Task: estimate the HSEsol result for rhombohedral Ag4 Mg1 Sn1 Te4 (space group R-3m).
Answer: net magnetization 0.0 μ_B/atom

Task: estimate the r2SCAN result for orthorhombic sodium manganese trifluoride (space group Imma).
Answer: net magnetization 0.0 μ_B/atom

Q: What does r2SCAN+U give for cubic F6 V1 Zr1 (space group Fm-3m)?
A: The net magnetization is 0.0 μ_B/atom.

Q: What does r2SCAN give for triclinic Cu1 O8 W2 Y1 (space group P-1)?
A: The net magnetization is 0.0 μ_B/atom.

Q: What does HSE06 give for monoclinic K1 Lu1 O4 Ti1 (space group P21/m)?
A: The net magnetization is 0.0 μ_B/atom.

Q: What does r2SCAN+rVV10 give for Rb2CrCl5 (space group I4mm)?
A: The net magnetization is 0.4 μ_B/atom.

Task: estimate the r2SCAN result for tetragonal Li1 Mg1 Mn2 Ni4 (space group P4/mmm).
Answer: net magnetization 1.2 μ_B/atom

Q: What does r2SCAN give for trigonal Al1 O6 P1 Sn2 (space group P-31c)?
A: The net magnetization is 0.0 μ_B/atom.

Q: What does r2SCAN give for monoclinic Al2 F2 O4 Si1 (space group Cm)?
A: The net magnetization is 0.0 μ_B/atom.

Q: What does r2SCAN+U give for Sc2V3F15 (space group Pmm2)?
A: The net magnetization is 0.0 μ_B/atom.

Task: estimate the r2SCAN result for monoclinic yttrium metaborate (space group P21).
Answer: net magnetization 0.0 μ_B/atom

Q: What does r2SCAN+U give for orthorhombic Br4 Cr1 Tl2 (space group Cmce)?
A: The net magnetization is 0.6 μ_B/atom.

Task: estimate the r2SCAN+rVV10 result for monoclinic Br3 Li2 Rb1 (space group Cc).
Answer: net magnetization 0.0 μ_B/atom

Task: estimate the PBE result for Cs7Rb3Se5 (space group I-4m2).
Answer: net magnetization 0.0 μ_B/atom

Q: What does r2SCAN give for monoclinic Al1 O8 Rb1 Si3 (space group Cc)?
A: The net magnetization is 0.0 μ_B/atom.

Q: What does PBEsol give for tetragonal Ge1 Ni2 O8 Zn4 (space group I4/mmm)?
A: The net magnetization is 0.0 μ_B/atom.